DFT results

LAK on r²SCAN geometries predicts that In$_2$O$_3$:Ta (Ia-3, [Ta] = 9.5×10²⁰ cm⁻³, 3.12% of In sites) (neutral dopants periodically arranged on sites of symmetry 2 with 6-fold oxygen coordination, undoped lattice constants from r2SCAN, SOC omitted) (remark: not checked against measurements; another form is close in energy, and other methods may prefer it) has a mean energy of the second-lowest Ta d level in the conduction band (above the valence band edge) of 5.12 eV, a bottom of the second-lowest Ta d level in the conduction band (above the valence band edge) of 4.92 eV, a top of the second-lowest Ta d level in the conduction band (above the valence band edge) of 5.39 eV, a filling of the second-lowest Ta d level in the conduction band of 0.0 % and a share on Ta of the second-lowest Ta d level in the conduction band of 43 %.